First-principles data

Ni5Cu2Sn [I4/mmm] was studied in r2SCAN meta-GGA, where its magnetisation equals 0.068 T and its spin polarisation at Fermi level equals -52 %. Within r2SCAN meta-GGA, Cs2Cu3PdF12 [#166] is found to have a magnetisation of 0.041 T. Within r2SCAN meta-GGA, Sc5Mg4Cu [P4/mmm] is found to have a magnetisation of 0.063 T and a spin polarisation at Fermi level of 21 %. K5V3Cl12 [#189] was studied in r2SCAN+U+rVV10, where its magnetisation equals 0.18 T and its spin polarisation at Fermi level equals 100 %.